Calculated properties

We ran r²SCAN molecular dynamics on the recoil ejection of Si from the surface of bare β-Si3N4(10-10) (kick along the outward normal to the Si atom, which has 4 Si-N bonds to the surface and lies 0.55 Å below the highest atom, 1.32 nm² cell at 0 K) (remark: not checked against measurements) and found that its outward kinetic energy of the emitted silicon atom far from the surface, estimated for a recoil of 15.5 eV is 0.87 eV and its outward kinetic energy of the emitted silicon atom far from the surface, estimated for a recoil of 19.14 eV is 4.58 eV.